Simulation summary

Zr2Ni2P3 [C2/m] by r²SCAN => elastic stiffness C11 271 GPa, elastic stiffness C12 89.2 GPa, elastic stiffness C13 125 GPa, elastic stiffness C22 275 GPa, elastic stiffness C23 130 GPa, elastic stiffness C33 231 GPa
Bi2Te2O7 [C2/m] by r²SCAN => elastic stiffness C11 141 GPa, elastic stiffness C12 14.1 GPa, elastic stiffness C13 46.3 GPa, elastic stiffness C22 47.9 GPa, elastic stiffness C23 8.4 GPa, elastic stiffness C33 50.5 GPa
Ag2Se [P4/nmm] by r²SCAN+rVV10 => elastic stiffness C11 71.4 GPa, elastic stiffness C12 25.0 GPa, elastic stiffness C13 20.6 GPa, elastic stiffness C33 38.7 GPa, elastic stiffness C44 5.8 GPa, elastic stiffness C66 28.4 GPa
Tl6SeS2 [P31m] by r²SCAN+rVV10 => elastic stiffness C11 40.3 GPa, elastic stiffness C12 14.1 GPa, elastic stiffness C13 17.4 GPa, elastic stiffness C33 27.6 GPa, elastic stiffness C44 12.9 GPa, elastic stiffness C15 7.2 GPa
YInS3 [Ama2] by r²SCAN+rVV10 (remark: elastically unstable) => elastic stiffness C44 -8.1 GPa, elastic stiffness C55 23.1 GPa, elastic stiffness C66 15.6 GPa
Fe3OF5 [Pmn21] by r²SCAN+U => elastic stiffness C11 201 GPa, elastic stiffness C12 104 GPa, elastic stiffness C13 100 GPa, elastic stiffness C22 151 GPa, elastic stiffness C23 111 GPa, elastic stiffness C33 145 GPa
Ca2MgCu3 [R-3m] by r²SCAN => elastic stiffness C11 88.8 GPa, elastic stiffness C12 33.4 GPa, elastic stiffness C13 37.2 GPa, elastic stiffness C33 93.8 GPa, elastic stiffness C44 22.0 GPa, elastic stiffness C14 3.8 GPa
Ta3P [P42/n] by r²SCAN => elastic stiffness C16 -6.8 GPa
CaYIn4 [Pmmm] by r²SCAN => elastic stiffness C44 28.1 GPa, elastic stiffness C55 38.9 GPa, elastic stiffness C66 42.3 GPa
MnPtCuZn [F-43m] by r²SCAN => elastic stiffness C11 153 GPa, elastic stiffness C12 151 GPa, elastic stiffness C44 90.1 GPa
CsAmS2 [R-3m] by r²SCAN+rVV10 => elastic stiffness C11 76.1 GPa, elastic stiffness C12 20.3 GPa, elastic stiffness C13 27.1 GPa, elastic stiffness C33 78.9 GPa, elastic stiffness C44 23.0 GPa, elastic stiffness C14 9.6 GPa
Y2HfPt9 [P4/mmm] by r²SCAN => elastic stiffness C11 289 GPa, elastic stiffness C12 162 GPa, elastic stiffness C13 159 GPa, elastic stiffness C33 287 GPa, elastic stiffness C44 105 GPa, elastic stiffness C66 107 GPa
BaPdBi [P-6m2] by r²SCAN+rVV10 => elastic stiffness C11 90.9 GPa, elastic stiffness C12 65.0 GPa, elastic stiffness C13 32.1 GPa, elastic stiffness C33 54.3 GPa, elastic stiffness C44 20.9 GPa
Mo3Al2Si4 [C2] by r²SCAN => elastic stiffness C11 396 GPa, elastic stiffness C12 87.2 GPa, elastic stiffness C13 101 GPa, elastic stiffness C22 376 GPa, elastic stiffness C23 101 GPa, elastic stiffness C33 452 GPa
Ca2Ru3B5 [C2] by r²SCAN => elastic stiffness C44 119 GPa, elastic stiffness C55 25.2 GPa, elastic stiffness C66 36.4 GPa, elastic stiffness C15 -13.5 GPa, elastic stiffness C25 -11.4 GPa, elastic stiffness C35 -19.2 GPa
orthorhombic CaTiO3 [Pnma] by r²SCAN => elastic stiffness C44 114 GPa, elastic stiffness C55 112 GPa, elastic stiffness C66 127 GPa